Crystal & Symmetry & Case & Theory & Result \\
\hline
Mg₃Y₃AgSi₂ & P6̄2m & - & DFT-PBEsol & cell volume per atom 21.3 Å³/atom \\
Sc₃Li₂Zn & P4/mmm & - & MACE-MPA-0 (machine-learned potential) & frequency of the lowest Γ-point optical mode (negative values denote imaginary frequencies) 86.24 cm⁻¹ \\
PbSiO₄ & P2/c & - & DFT-PBEsol & frequency of the lowest Γ-point optical mode (negative values denote imaginary frequencies) 96.15 cm⁻¹; lattice thermal conductivity at room temperature, averaged over x, y and z 10.17 W/m·K; average κ_L at room temperature (isotopically pure) 10.21 W/m·K \\
Cd5STe4 & I-4 & - & BEEF-vdW & calculated band-gap energy 0.57 eV \\
γ''-NbNi3 & I4/mmm & +1% uniaxial strain along [110] & vdW-DF-cx & frequency of the lowest Γ-point optical mode (negative values denote imaginary frequencies) 160.0 cm⁻¹ \\
WCo & P4/mmm & - & PET-OMat-S (machine-learned potential) & cell volume per atom 13.2 Å³/atom \\
Be2Zn4S2TeSe3 & C2 & - & DFT-PBEsol & electron effective mass 0.17 mₑ \\
MgGa₂GeN₄ & I4̄2m & - & PET-OMAD-S (machine-learned potential) & cell volume per atom 11.6 Å³/atom \\
AuPd & I4₁/amd & - & DFT-PBEsol & density of states within about 0.2 eV of the Fermi energy 0.830 states/eV per atom; free-carrier plasma energy averaged over all directions 4.858 eV; in-plane Drude plasma frequency 4.952 eV; ω_p ∥ c 4.665 eV; (ρλ)_avg over directions 15.58 10⁻¹⁶ Ω m²; ab-plane ρ × λ 15.17 10⁻¹⁶ Ω m² \\
LuHAt₂ & P6₃/mmc & external pressure of 1 GPa & r2SCAN+D3(BJ) & frequency of the lowest Γ-point optical mode (negative values denote imaginary frequencies) 13.79 cm⁻¹ \\
Zn5NiO6 & C2/m & - & rigid-ion Morse (force field) & frequency of the lowest Γ-point optical mode (negative values denote imaginary frequencies) 157.3 cm⁻¹ \\
LaNiO₄ & P1̄ & uniaxial strain ε = -2% along [001] & HISS & cell volume per atom 12.7 Å³/atom \\